DFT results

We ran r²SCAN on Cd at the Sn position in rutile SnO2 in P42/mnm (lowest formation energy configuration for each q) (remark: the supercell may bias an open shell's anisotropy; not checked against measurements) and found that its lowest principal value of the force dipole tensor at defect charge q = 0 (positive when it dilates the crystal) is 4.5 eV, its intermediate eigenvalue of the elastic dipole tensor in charge state 0 (positive for lattice expansion) is 4.7 eV and its elastic dipole tensor, max. principal value (q = 0, > 0 for expansion) is 7.8 eV.
We ran HSE06 on a complex of Ge at the Si position and a Si antisite on the N site in beta-Si3N4 in P63/m (lowest formation energy configuration for each q) (remark: not checked against measurements) and found that its lowest eigenvalue of the elastic dipole tensor in charge state -1, with the Fermi level at the VBM (positive for lattice expansion) is 3.8 eV, its elastic dipole P_mid (intermediate eigenvalue, positive for outward expansion of the crystal), charge -1, EF = VBM is 24.3 eV and its largest elastic dipole eigenvalue at charge -1, Fermi energy at the valence-band maximum (positive if the lattice expands) is 32.1 eV.
When Cl on O's site next to a vacancy of O in Cu2O in Pn-3m (in its lowest form at each charge) is calculated with r²SCAN (remark: not checked against measurements), the lowest eigenvalue of the elastic dipole tensor in charge state -1, with the Fermi level at the VBM (positive for lattice expansion) is -16.1 eV, the elastic dipole P_mid (intermediate eigenvalue, positive for outward expansion of the crystal), charge -1, EF = VBM is -11.4 eV and the largest elastic dipole eigenvalue at charge -1, Fermi energy at the valence-band maximum (positive if the lattice expands) is -6.9 eV.
When a complex of Be at the Ga position and P at the N position in wurtzite GaN (lowest formation energy configuration for each q) is calculated with HSE06 (remark: not checked against measurements), the lowest eigenvalue of the elastic dipole tensor in charge state +1, with the Fermi level at the VBM (positive for lattice expansion) is -3.2 eV, the elastic dipole P_mid (intermediate eigenvalue, positive for outward expansion of the crystal), charge +1, EF = VBM is 11.5 eV and the largest elastic dipole eigenvalue at charge +1, Fermi energy at the valence-band maximum (positive if the lattice expands) is 18.3 eV.
When a complex of Ga at the Mg position and Li at the Mg position in rock salt MgO (lowest formation energy configuration for each q) is calculated with r²SCAN (remark: the pair may not be bound; not checked against measurements), the lowest eigenvalue of the elastic dipole tensor in charge state -2, with the Fermi level at the VBM (positive for lattice expansion) is 15.7 eV, the elastic dipole P_mid (intermediate eigenvalue, positive for outward expansion of the crystal), charge -2, EF = VBM is 16.6 eV and the largest elastic dipole eigenvalue at charge -2, Fermi energy at the valence-band maximum (positive if the lattice expands) is 17.3 eV.
We ran r²SCAN on a complex of a substitutional Al dopant and a substitutional Te dopant in Si-I (lowest formation energy configuration for each q) and found that its lowest eigenvalue of the elastic dipole tensor in charge state +1, with the Fermi level at the VBM (positive for lattice expansion) is 9.8 eV, its elastic dipole P_mid (intermediate eigenvalue, positive for outward expansion of the crystal), charge +1, EF = VBM is 11.3 eV and its largest elastic dipole eigenvalue at charge +1, Fermi energy at the valence-band maximum (positive if the lattice expands) is 11.3 eV.
We ran HSEsol on a complex of Al at the Si position and Ti at the Hf position in hafnon (HfSiO4) (lowest formation energy configuration for each q) (remark: the supercell may bias an open shell's anisotropy; not checked against measurements) and found that its lowest eigenvalue of the elastic dipole tensor in charge state +1, with the Fermi level at the VBM (positive for lattice expansion) is -6.8 eV, its elastic dipole P_mid (intermediate eigenvalue, positive for outward expansion of the crystal), charge +1, EF = VBM is -1.7 eV and its largest elastic dipole eigenvalue at charge +1, Fermi energy at the valence-band maximum (positive if the lattice expands) is 4.6 eV.
We ran HSE06 on interstitial Ta in monoclinic HfO2 (lowest formation energy configuration for each q) (remark: not checked against measurements) and found that its lowest eigenvalue of the elastic dipole tensor in charge state +1, with the Fermi level at the VBM (positive for lattice expansion) is 8.6 eV, its elastic dipole P_mid (intermediate eigenvalue, positive for outward expansion of the crystal), charge +1, EF = VBM is 21.2 eV and its largest elastic dipole eigenvalue at charge +1, Fermi energy at the valence-band maximum (positive if the lattice expands) is 22.9 eV.
When a complex of Ge at the Al position and Zr at the Al position in alpha-Al2O3 in R-3c (lowest formation energy configuration for each q) is calculated with HSE06 (remark: the supercell may bias an open shell's anisotropy; not checked against measurements), the lowest eigenvalue of the elastic dipole tensor in charge state -1, with the Fermi level at the VBM (positive for lattice expansion) is 19.4 eV, the elastic dipole P_mid (intermediate eigenvalue, positive for outward expansion of the crystal), charge -1, EF = VBM is 48.8 eV and the largest elastic dipole eigenvalue at charge -1, Fermi energy at the valence-band maximum (positive if the lattice expands) is 48.8 eV.
When Sc on Si's site next to Si on C's site in 4H-SiC in P63mc (in its lowest form at each charge) is calculated with HSE06 (remark: not checked against measurements), the lowest principal value of the force dipole tensor at defect charge q = 0 (positive when it dilates the crystal) is 13.7 eV, the intermediate eigenvalue of the elastic dipole tensor in charge state 0 (positive for lattice expansion) is 42.9 eV and the elastic dipole tensor, max. principal value (q = 0, > 0 for expansion) is 42.9 eV.
We ran DD-r2SCAN on Co at the Zn position in zinc blende ZnS (lowest formation energy configuration for each q) (remark: not checked against measurements) and found that its lowest eigenvalue of the elastic dipole tensor in charge state -1, with the Fermi level at the VBM (positive for lattice expansion) is -2.2 eV, its elastic dipole P_mid (intermediate eigenvalue, positive for outward expansion of the crystal), charge -1, EF = VBM is -2.2 eV and its largest elastic dipole eigenvalue at charge -1, Fermi energy at the valence-band maximum (positive if the lattice expands) is -0.7 eV.
We ran r²SCAN on a complex of N at the O position and Y at the Ge position in α-quartz GeO2 in P3121 (lowest formation energy configuration for each q) (remark: the pair may not be bound; not checked against measurements) and found that its lowest eigenvalue of the elastic dipole tensor in charge state -2, with the Fermi level at the VBM (positive for lattice expansion) is -1.9 eV, its elastic dipole P_mid (intermediate eigenvalue, positive for outward expansion of the crystal), charge -2, EF = VBM is 3.4 eV and its largest elastic dipole eigenvalue at charge -2, Fermi energy at the valence-band maximum (positive if the lattice expands) is 7.2 eV.